Simulation summary

Compound & Case & Functional & Remark & Nd dopant segregation energy from the center of the film (negative favors segregation) [eV per Nd] \\
\hline
unsupported 6-cation-layer (100) slab cleaved from ferroelectric o-HfO$_2$ (Pca21) & polar axis c, 1×2 cell, bare, doped with 2 Nd for Hf and 1 O vacancy per 51 Å² cell, dopants in the second cation layer & r2SCAN+rVV10 & this method missed its lab check; the doped film is only metastable; the doped film is only metastable with the dopants in the middle; includes a rearrangement of a face with the dopants in the middle & -0.243 \\